Calculated properties

low-density a-InGaZnO4 containing one V_O, ρ = 4.75 g cm⁻³, mean for 3 oxygen sites, each surrounded by 3 In | HSE06 hybrid DFT (remark: a learned potential made the glass; probably too shallow; leaves out levels buried in the valence band) | ε_def − E_CBM (occupied Kohn-Sham level), q = 0: -1.42 eV
hydrogen interstitial (H_i) in amorphous Ga-Zn oxide with Ga:Zn = 2:1, site-averaged value | DD-PBE0 (remark: a learned potential made the glass; not checked against measurements; leaves out levels buried in the valence band, so may be too shallow; some of its traps are shallow in r2SCAN, and may ionise in a larger cell) | filled Kohn-Sham defect level relative to the conduction band minimum (charge -1, as a hydroxyl beside two trapped electrons): -2.86 eV
oxygen vacancy in 1:3:2 amorphous In-Ga-Zn oxide (In:Ga:Zn cation ratio), averaged over 3 O sites, each coordinated by 1 In, 1 Ga and 1 Zn | HSE06 hybrid DFT (remark: a learned potential made the glass; probably too shallow; leaves out levels buried in the valence band) | ε_def − E_CBM (occupied Kohn-Sham level), q = 0: -1.75 eV
H_O defect, a single H in place of O, in a-In2O3, 4-site average, 3 In around the site | HSE06 hybrid DFT (remark: a learned potential made the glass; not checked against measurements; leaves out levels buried in the valence band; some of its traps are shallow in r2SCAN, and may ionise in a larger cell) | ε_def − E_CBM (occupied Kohn-Sham level), q = -1: -0.32 eV
one H atom captured in an O vacancy in a-InGaZnO_x (In:Ga:Zn = 4:1:1), site-averaged value | r2SCAN meta-GGA (remark: a learned potential made the glass; not checked against measurements; leaves out levels buried in the valence band, so may be too shallow; some of its traps are shallow in r2SCAN, and may ionise in a larger cell) | ε_def − E_CBM (occupied Kohn-Sham level), q = -1: -0.16 eV
hydrogen interstitial (H_i) in amorphous In-Zn oxide with In:Zn = 5:1, site-averaged value | DD-PBE0 (remark: a learned potential made the glass; not checked against measurements; leaves out levels buried in the valence band, so may be too shallow; some of its traps are shallow in r2SCAN, and may ionise in a larger cell) | filled Kohn-Sham defect level relative to the conduction band minimum (charge -1, as a hydroxyl beside two trapped electrons): -1.08 eV